Computed values

At the r²SCAN level, an In atom (bonded to 5 O; 3.95 Å from the defect) at an O vacancy (charge +2; the missing O was bonded to 4 In; nearest metals In at 2.2 Å, In at 2.4 Å, In at 2.4 Å, In at 2.7 Å and In at 4.0 Å) in am-In2O3 (remark: not checked against measurements; a learned potential made the glass; without the cell's charged background, about 0.2 eV higher per unit of positive charge; with the core hole its sign may differ) shows an initial-state In 1s core-level binding energy shift relative to the In average in the defect-free film of -0.14 eV and a change in the atom's initial-state In 1s binding energy on introducing the defect of -0.03 eV.
According to HSE06 ΔSCF on r2SCAN+rVV10 geometries, a Cl atom (in Cl3GeH2HfO3; bonded to Hf; accepting an H bond from O; one of 3 alike) of the adsorbed product of the step Ge-O-H* + HfCl4 → Ge-O-HfCl3* + HCl (earlier: GeCl4 binds at O-H and loses Cl as HCl, then H2O replaces the grafted group's Cl with OH, releasing HCl (three times)) on α-cristobalite SiO2(101) with 4.9 single silanols per nm² (coverage 0.61 per nm²) (remark: not checked against measurements; the product may have lower forms) has a ΔEB(Cl 2p3/2) relative to Hf-bonded Cl in HfCl4 gas of -1.58 eV.
According to LAK on r2SCAN geometries, Si3Ge (P-4m2) doped with phosphorus to 1.5×10²¹ atoms/cm³ (occupying 4.17% of the Si sites) (ordered alloy, periodic array of neutral dopants, site beside 4 Si, at the undoped r2SCAN lattice, site symmetry -42m, no spin-orbit coupling) (remark: not checked against measurements; another form is close in energy, and other methods may prefer it) has a ΔEV on doping (host-core aligned) of -0.103 eV, a remaining spectral weight at the top of the valence band of 98 %, an atom-projected weight of P at the valence band edge EV of 2.3 %, a CBM shift upon doping, with host-core alignment of -0.045 eV, a conduction-band-edge spectral weight after doping of 100 % and a P character at the bottom of the conduction band of 2.2 %.
At the HSE06 ΔSCF on r2SCAN+rVV10 geometries level, a C atom (in C3H6O2; bonded to 3 H and C) of reacted EtCOOH (inserted into a surface Si-Si bond) on Si(100)-(2×1), with one OH and one H on each dimer, and every OH on the same side of the row (coverage 0.85 per nm²) (remark: not checked against measurements; other products may be lower) shows a core-level C 1s binding-energy shift (relative to C bonded to 3 H and C in gaseous EtCOOH) of -1.63 eV.
According to RPBE on rescaled rev-vdW-DF2 geometries, As in place of one N atom 4.8 Å below the N-terminated ε-TaN(10-11) surface (remark: the same calculation in rev-vdW-DF2 missed its lab check on pure metals) has a substitution energy (As taken from gaseous AsH3 minus 3/2 H2, N returned to gaseous NH3 minus 3/2 H2) of 4.38 eV.
At the r2SCAN ΔSCF on HSE06 geometries level, an O atom (bonded to 1 H at 0.97 Å and 2 Hf at 2.06 to 2.17 Å; bonded to the added H; 0.5 Å into the monoclinic HfO2 from the interface) at an O vacancy with added 2 H (charge +4; 0.9 Å into the amorphous SiO2 from the interface) in a stack of layer of (001)-oriented m-HfO2 with an amorphous SiO2 underlayer (remark: atoms' shifts narrowly missed their lab check; one small model of the interface; includes a wider rearrangement of the stack; atoms move off their sites; the passivant doesn't stay bonded at the defect; the defect has rebonded away from its first site) shows an O 1s binding energy shift with respect to the average peak position within the monoclinic HfO2 without the defect of 2.88 eV.
At the r2SCAN+rVV10//rev-vdW-DF2 level, the reaction MoH2(EtCp)2(g) + 4 CH3CH2OH(g) → Mo(s) + 4 CH3CHO(g) + 7 C2H4(g) (remark: this method missed its lab check, putting depositions too far uphill) shows an electronic contribution to the reaction energy of 6.73 eV, a reaction free energy ΔG(T = 200 °C, pi = 1 bar for each gas) of 1.13 eV, a reaction free energy ΔG(T = 300 °C, pi = 1 bar for each gas) of 0.10 eV and a reaction free energy ΔG(T = 400 °C, pi = 1 bar for each gas) of -0.93 eV.
At the r2SCAN ΔSCF on r2SCAN+rVV10 geometries level, a C atom (in C6H13S; bonded to 3 H and C) of reacted HexSH (split into C6H13S (on Ru) and H (on Ru)) on clean Ru(0001) surface (adsorbed at an areal density of 0.99/nm²) (remark: its lab check passed, but had no case like this; other products may be lower) shows a BE(C 1s) relative to the Fermi edge with single-line experimental calibration of 284.46 eV.
According to r²SCAN, Ga on Si's site at the C core of the basal 90° Shockley partial in SiC (P6_3mc, #186) (4H polytype, Burgers vector 1/3⟨1-100⟩, line along ⟨11-20⟩, glide plane (0001), core structure: glide set, with the double-period reconstruction, one defect per 12.3 Å of line) (remark: this method missed its lab check in Si) has a binding energy to the dislocation (positive = attractive) at a Fermi level 0.48 eV above the VBM of 0.50 eV and a binding energy to the dislocation (positive = attractive) at a Fermi level 2.4 eV above the VBM of 0.50 eV.
According to PBEsol on r2SCAN+rVV10 geometries, a free-standing (011) film of 8 cation layers cut from polar orthorhombic (Pca21) HfO2 (polar axis c, 1×2 cell, with 3 × (OH⁻ added on the positive face and H⁺ added on the negative face) per 74 Å² cell) (remark: not checked against measurements; it may have no barrier to the lower form; sensitive to the arrangement of H; only metastable) has an E_vac(P+ face) − E_vac(P− face) of 2.00 eV.
According to r²SCAN, an O atom (bonded to 2 In and 1 Zn; 3.75 Å from the defect) at interstitial H (charge -1; as a hydroxyl; nearest metals In at 2.5 Å, Ga at 2.5 Å, Ga at 2.6 Å, Zn at 2.6 Å and In at 3.1 Å) in amorphous InGaZnO4 of low density (5.53 g/cm³) (remark: such values missed their lab check; a learned potential made the glass; metals trap two of the electrons, and in HSE06 such forms are almost never as stable as charge +1; includes a lasting rearrangement of the glass) has a ¹⁷O QCC (C_Q) of 5.13 MHz and a quadrupolar asymmetry of 0.30.
At the ωB97M-V without VV10//ωB97X-D3(BJ) level, gaseous Fe(C4H6)(CO)2 (name: (butadiene)dicarbonyliron) (remark: a ground state's spin is unsure) shows a μ of 0.71 D.
According to transition-state theory on r2SCAN+rVV10 (no better than guessing on published processes), the initial uptake of Si2H6 with no inhibitor on bare Si(100)-p(2x2) slab with buckled dimers compared with an amorphous SiO2 slab terminated by 4.1 OH per nm² (precursor gas at 10 Pa) (remark: this method missed its lab check on sticking probabilities; first steps on ideal surfaces, not a film's selectivity; one patch of a glass that a learned potential made; the slab has a lower form; this approach missed its lab check on selectivity) has a log₁₀ of the uptake rate on bare Si relative to that on SiO2 (T = 400 °C) of 11.0.
According to r²SCAN, O-site N in amorphous In-Ga mixed oxide ([In]:[Ga] = 1:1) (0 charge state, N coordinated to one Ga at 1.88 Å and two In at 2.13 and 2.19 Å) (remark: a learned potential made the glass) has a Bader effective charge of that N of -1.11 e.
At the LAK on r2SCAN geometries level, a Ga atom (neighbours O at 1.83, 1.84, 1.85 and 1.91 Å; H at 1.94 Å; nearest metal Zn at 2.90 Å; 1.94 Å from the defect) at interstitial H (charge 0; as H on metal; nearest metals Zn at 1.9 Å, Ga at 1.9 Å, Ga at 2.2 Å, Ga at 2.9 Å and Zn at 2.9 Å) in non-crystalline Ga-Zn oxide of metal composition Ga:Zn = 5:1 (remark: a learned potential made the glass; this form is never the stable one in HSE06) shows a s contribution to the local spin moment in the PAW sphere of -0.004 electrons, a p component of the local spin magnetization in the PAW sphere of 0.000 electrons and a nd↑ − nd↓ in the atom's PAW sphere of 0.013 electrons.
According to RPBE//rev-vdW-DF2, the reaction Ni(iPr-dad)2* → Ni(iPr-dad)* + iPr-dad* on Si-terminated NiSi2(111) (iPr-dad: 1,4-diisopropyl-1,4-diazabutadiene) (remark: this method puts whole depositions too far uphill) has a surface reaction energy ΔE, each adsorbate in its own cell of -2.38 eV.
At the r²SCAN level, Cu_i diffusion in α-Al2O3 (R-3c, #167) (path: the lowest for long-range travel within one plane, charge +1) (remark: not checked against measurements) shows a lowest eigenvalue of the saddle-point elastic dipole tensor relative to the orientation-averaged ground state (positive for lattice expansion) of 2.2 eV, an intermediate principal component of the activation elastic dipole, saddle point minus orientation-averaged ground state (positive if it expands the crystal) of 5.9 eV and a largest eigenvalue of ΔPij = Pij(saddle) − ⟨Pij(ground state)⟩ averaged over orientations (positive for lattice expansion) of 11.6 eV.
According to rev-vdW-DF2, a single Sn-for-Ru substitution 4.3 Å under the terminating Al plane of RuAl(100) has a vertical position of Sn above the clean surface's outermost atoms of -4.26 Å, a shift of Sn from its lattice site of 0.04 Å, a nearest-neighbor Sn–Al distance of 2.78 Å, a nearest-neighbor Sn–Ru distance of 2.90 Å, a QTAIM charge of Sn of -0.43 e and a largest shift in a host atom's position of 0.24 Å.
At the r2SCAN molecular dynamics level, one impact of a neutral 36 eV Ar atom on graphite(0001) (incident along the normal, aimed at a point 0.1 Å from the middle of the widest gap between the top atoms, on a line that passes 1.32 Å from C at the top and 1.36 Å from C at the top, slab at 0 K, depths below the host's highest atom, negative above it) (remark: one trajectory, not a mean) shows a projectile kinetic energy at 59.1 fs of 2.40 eV, a projectile kinetic energy at 76.5 fs of 3.41 eV, a projectile kinetic energy at 92.1 fs of 3.91 eV and a projectile kinetic energy at 107.7 fs of 3.97 eV.
At the RPBE//rev-vdW-DF2 level, cyclo[CH(SiCl2)CHCHCHCH]_ads → Cp_ads + SiCl2_ads on the Si-terminated (011) facet of RhSi (MnP prototype, cell axes b < a < c) (remark: not checked against measurements) shows a surface reaction energy ΔE, each adsorbate in its own cell of 0.20 eV.
According to r²SCAN, an O atom (bonded to 1 In and 2 Ga; 1.63 Å from the defect) at an O vacancy holding two H (charge +2; as one H on metal and a hydroxyl; the missing O was bonded to 2 In and 1 Ga; nearest metals Ga at 1.9 Å, In at 2.1 Å, In at 2.2 Å, Ga at 3.2 Å and Ga at 3.2 Å) in amorphous mixed oxide of indium, gallium and zinc in the atomic proportions 1:3:2 (remark: not checked against measurements; a learned potential made the glass; without the cell's charged background, about 0.2 eV higher per unit of positive charge; with the core hole its sign may differ) has an initial-state O 1s core-level binding energy shift relative to the O average in the defect-free film of 0.77 eV and a change in the atom's initial-state O 1s binding energy on introducing the defect of 0.65 eV.
According to transition-state theory on HSE06-D3(BJ)//r2SCAN+rVV10, the reaction Si4H10(g) → Si2H5* + Si2H5* (dissociative adsorption) at the two atoms of one dimer (bare Ge and bare Ge) on H-terminated Ge(001)-(2×1) except at the reaction site (2.56 nm² surface cell) (remark: r2SCAN+rVV10 missed its lab check on barriers) has a log₁₀ of the rate of crossing the barrier from the gas, per free site, in s⁻¹, at p = 1 Torr and T = 400 °C of 4.2, a log₁₀ of the rate of crossing the barrier from the gas, per free site, in s⁻¹, at p = 1 Torr and T = 500 °C of 3.7, a log10 of the surface reaction rate constant in s⁻¹, starting from the adsorbed state, at 300 °C of 9.7, a log10 of the surface reaction rate constant in s⁻¹, starting from the adsorbed state, at 400 °C of 10.0 and a log10 of the surface reaction rate constant in s⁻¹, starting from the adsorbed state, at 500 °C of 10.3.
According to PW6B95-D3(BJ)//ωB97X-D3(BJ), the gas-phase abstraction reaction of Al(CH3)2Cl with SiCl3 to give Al(CH3)2 and SiCl4 has a ΔrH(298 K) of 60.2 kJ/mol.
According to PBEsol (partly with r2SCAN force constants) + T-matrix and Boltzmann transport, H in an interstitial position (H_i) in zinc-blende GeSi (F-43m, #216) (ordered model, q = -1, n_def = 1×10²⁰ cm⁻³, T = 300 K, BTE-RTA without phonon-carrier scattering) (remark: the same calculation in r2SCAN missed its lab check on dopants that give free carriers; from a small supercell, whose images affect the defect strongly; the real, disordered material conducts heat much less well) has a frequency below which phonons contribute 50% of κL of 1.6 THz and a MFP at the 50% point of the phonon thermal conductivity accumulation function of 880 nm.
According to RPBE on r2SCAN geometries, V on Cu's site at the top of the slip by 1/6[11-2] on (111) in Cu (Fm-3m) (remark: not checked against measurements) has a ΔE_seg (site adjacent to the fault plane, nearest position, negative = segregation favored) of -0.004 eV.
At the B3LYP-D4/C-PCM level, the aqueous cleavage of the Si-C bond of Si(CH2SiH3)(OH)2-CH2SiH3 (a cluster model of SiC or SiCO) by water (helped by H2PO4⁻) (3 further explicit waters, etchant at 1 mol/L, dissociative path) (remark: this method missed its lab check) shows a G(top) − G(bottom) at 25 °C for the two points that set the ωB97M-V barrier of 143.7 kJ/mol.
According to ωB97M-V//ωB97X-D3(BJ), the gas-phase reaction HfF4(C2H4)⁻ → HfF3(C2H4) + F⁻ (remark: not checked against measurements) has an energy change on dissociation at 0 K of 3.96 eV.
At the r2SCAN+rVV10 level, the removal of one surface atom as TiBr4(g) on Br-substituted anatase TiO2(101), with 2.6 O/nm² of the initially bare surface replaced by 2 Br per O (1.16 nm² surface cell) (remark: not checked against measurements; an upper bound) shows an E_removal (easiest site found, any ligands from the surface) of 6.21 eV.
According to PBEsol, Pd3Bi2S2 (I2_13, #199) (geometry optimized at the r²SCAN level) has a ρ₀λ product (constant mean free path approximation) of 29.5 ×10⁻¹⁶ Ω m².
At the PBEsol level, P in an interstitial position (P_i) in NiSi (Pnma, #62) (remark: not checked against measurements; a host atom left its site as it relaxed) shows an E_f − E_f,min for P sites, Ni-rich limit bounded by zero native defect formation energy of 5.04 eV, an E_f − E_f,min for P sites, Si-rich limit bounded by zero native defect formation energy of 2.97 eV and a defect formation energy relative to the lowest-energy P site, with chemical potentials halfway between their extremes of 4.00 eV.
At the optB88-vdW//rev-vdW-DF2 level, the reaction Ni(cyclo[C(CHCH3)CHCHCHCH])* → Ni* + cyclo[C(CHCH3)CHCHCHCH]* on Al/Ni-terminated NiAl(110) precovered with 2.1 I per nm² (surface cell area 0.94 nm²) (remark: this method puts whole depositions too far uphill) shows a surface reaction energy ΔE, each adsorbate in its own cell of 0.75 eV.
According to LAK on r2SCAN geometries, an O atom (bonded to 2 In and 1 Ga; 3.38 Å from the defect) at interstitial H (charge -1; as H on metal; nearest metals In at 1.8 Å, Ga at 2.7 Å, In at 2.9 Å, Ga at 3.3 Å and Ga at 3.7 Å) in amorphous In-Ga-Zn oxide (In:Ga:Zn = 2:2:1) (remark: such values missed their lab check; a learned potential made the glass; usually not the lowest form at this charge; includes a lasting rearrangement of the glass) has a ¹⁷O QCC (C_Q) of 5.99 MHz.